First-principles data

r²SCAN predicts that Ba3CaO4 (Amm2) has a conduction-band effective mass of 0.85 m₀.
r²SCAN gives Eu3Ga8 (Immm) a ΔEf of -0.58 eV per atom.
r²SCAN gives Sr3Pd2Sn3 (Cmcm) a Fermi-level DOS including spin-orbit effects of 0.75 per eV per atom.
r²SCAN predicts that Er2WO6 (P2/c) has an elastic tensor component C11 of 280 GPa, an elastic tensor component C12 of 113 GPa, an elastic tensor component C13 of 121 GPa, an elastic tensor component C22 of 331 GPa, an elastic tensor component C23 of 122 GPa and an elastic tensor component C33 of 290 GPa.
r²SCAN+rVV10 predicts that pilsenite (Bi4Te3) has a solar absorptance at zero transmittance of 34 %, a T_lum (film thickness 10 nm) of 7 %, an energy width ΔE of the hyperbolic window of 0.00 eV and a mean imaginary part of the interband dielectric function from 800 to 2500 nm of 36.
r²SCAN+rVV10 predicts that Rb8Sb2Po (Immm) has a 6p-projected electron count per Po site in the occupied bands of 5.3 and a centre of gravity of the occupied Po 6p states with respect to the top of the valence band of -1.88 eV.
r²SCAN gives PtAg3Au4 (Immm) a N(EF) of 0.26 per eV per atom.
r²SCAN predicts that SrCuZnGa2 (I-4m2) (remark: metallic, and in good metals electrons carry most of the heat) has a Pugh's ratio B/G of 2.19, a longitudinal sound velocity vL of 4.14 km s⁻¹, a transverse wave speed cT of 2.21 km s⁻¹, a Debye-averaged speed of sound of 2.47 km s⁻¹, a θ_Debye of 273 K and a κph,min of 0.66 W/mK.
r²SCAN+rVV10 predicts that Ba7SrAu3 (Cm) has a volume of 50.9 A^3/atom.
r²SCAN predicts that BaAl2Ge2O8 (P21/c) has an energy offset between the first and second valence bands of 0.00 eV.
r²SCAN predicts that RhIr2Al8 (Immm) has a ΔEf of -0.69 eV per atom.
r²SCAN+U predicts that Ag3Co2Cl8 (C2/m) has a ΔEf of -0.77 eV per atom.